Computed values

Calculations on a film with its surfaces parallel to the (100) planes of N$_{2}$SrTi (thickness ≈ 10 Å, Ge substituted for the outermost Ti) with DFT-PBEsol yield a calculated lowest direct bandgap of 0.798 eV.

Calculations on Cu$_{2}$SnZr in P6$_{3}$/mmc, #194 with r2SCAN+SOC yield a density of states within about 0.4 eV of the Fermi energy of 0.261 states/eV per atom.

With DFT-HSE06, we obtain for a neutral vacancy on the Pb sublattice (site 2 of 4) in Pb$_{6}$SeTe$_{5}$ in Pmmm, #47 (24-atom supercell, elemental reference states) (remark: doubtful: it includes the strain energy of another functional's geometry) an energy of formation of 2.54 eV.

With DFT-r2SCAN, we obtain for a film with its surfaces parallel to the (110) planes of Al$_{2}$CoIr (thickness ≈ 10 Å, Si substituted for the outermost Al) a density of states within about 0.2 eV of the Fermi energy of 0.374 states/eV per atom.

Calculations on ordered Cd$_{0.6}$Zn$_{0.4}$S$_{0.4}$Te$_{0.6}$ in Imm2, #44 with DFT-HSE06 yield an atomic volume of 28.5 Å^3/atom.

With DFT-HSE06, we obtain for Ca2Pb4TeSe3S2 in Pmm2 a ΔH$_{f}$ of -1.07 eV/atom.

With MACE-MPA-0 (machine-learned potential), we obtain for P substituting for Se (next to 6 La) in La4YSe5 in I4/mmm (1 in 25) an energy of substitution of 0.39 eV.

Calculations on Co$_{6}$PdPtTi$_{8}$ in P2/m, #10 with MACE-MPA-0 (machine-learned potential) (remark: doubtful) yield a mixing energy relative to Ti$_{4}$Co$_{3}$Pt and Ti$_{4}$Co$_{3}$Pd in the R-3m structure of -0.386 meV/atom.

Calculations on Mg$_{3}$Rh$_{4}$Ti in R-3m, #166 with r2SCAN+rVV10 yield a density of states within about 0.4 eV of the Fermi energy of 0.385 states/eV per atom.

Calculations on a film with its surfaces parallel to the (11-20) planes of Mg$_{2}$Pd$_{3}$Sb (~9 Å thick, indexed on the ordered crystal's axes, outermost Mg replaced by Li) with DFT-r2SCAN yield a density of states within about 0.2 eV of the Fermi energy of 0.367 states/eV per atom.

Calculations on As substituting for S (site 2 of 3) in Cu2ZnSnS3Se in P1 (1 in 12) with DFT-HSE06 yield an energy of substitution of 1.81 eV.

With DFT-PBEsol, we obtain for Sb at the Sn position (site 4 of 5) in ordered Sn$_{0.4375}$Ge$_{0.125}$Si$_{0.4375}$ in P2, #3 (1-in-14 replacement) a density of states within about 0.4 eV of the Fermi energy of 0.190 states/eV per atom.

Calculations on a (110)-oriented surface of IrNi$_{3}$ in P4/mmm, #123 (7.3 Å thin film) with HISS (remark: doubtful: the cells may be in different spin or electronic states, so their differences needn't come from the stated change) yield a magnetic moment per atom of 0.98 Bohr magnetons per atom.

Calculations on neutral antisite Pt on the Au sublattice in AuPdPt$_{4}$ in P4/mmm, #123 (24-atom supercell, elemental reference states) with DFT-r2SCAN yield an energy of formation of -0.03 eV.

With DFT-HSE06, we obtain for a neutral O interstitial in NbWCo4 in P-3m1 (36-atom cell) a density of states within about 0.4 eV of the Fermi energy of 0.731 states/eV per atom.

Calculations on a (11-20)-oriented surface of ilmenite nickel titanium oxide in R-3, #148 (5.0 Å thin film) with LDA+U (remark: not the ground state) yield a magnetic moment per atom of 0.40 Bohr magnetons per atom.

Calculations on Mn3CoIr2Si6 in C2/m with DFT-r2SCAN yield a density of states within about 0.4 eV of the Fermi energy of 0.255 states/eV per atom, a polycrystalline shear modulus in the Voigt-Reuss-Hill approximation of 90.50 GPa, a Young's modulus E in the Hill approximation of 243.6 GPa, a mixing energy relative to MnCoSi$_{2}$ and MnIrSi$_{2}$ in the P4/mmm structure of 12.71 meV/atom, a Poisson's ratio from the Hill-averaged bulk and shear moduli of 0.346 and a longitudinal sound speed in the polycrystalline material of 6.375 km/s.

Calculations on GaSbTe$_{3}$ in P2$_{1}$/m, #11 with SCAN+rVV10 (remark: doubtful: it includes the strain energy of another functional's geometry) yield a ΔH$_{f}$ of -0.14 eV/atom.

With SevenNet-l3i5 (machine-learned potential), we obtain for CuNiRhTa in I-4m2, #119 a bulk modulus B$_{0}$ of 180 GPa.

With DFT-r2SCAN, we obtain for HfTa$_{3}$ in P4/mmm, #123 a density of 15.85 g/cm^3, an average nearest-neighbor distance ⟨d$_{NN}$⟩ of 2.906 Å, an average bond length from Ta to its 8 closest atoms of 2.906 Å and an average bond length from Hf to its 8 closest atoms of 2.906 Å.

With HISS, we obtain for a (11-20)-oriented surface of potassium hexahydridosilicate in P-3m1, #164 (5.3 Å thin film) a calculated lowest direct bandgap of 2.866 eV.

Calculations on RhSb2 in P21/c with vdW-DF3-opt2 (remark: doubtful: it includes the strain energy of another functional's geometry) yield a ΔH$_{f}$ of -0.43 eV/atom.

With WC, we obtain for a film with its surfaces parallel to the (0001) planes of Sn$_{2}$V (~7 Å thick) a density of states within about 0.2 eV of the Fermi energy of 1.058 states/eV per atom, a spin polarization near E$_{F}$ of 27.47 % and a largest single-site spin moment (m$_{max}$) of 2.617 μB.

With rMS-RPBEl, we obtain for the (010) surface of BaMgSi in Pnma (7.1 Å film) a valence band maximum below the vacuum level of 2.87 eV.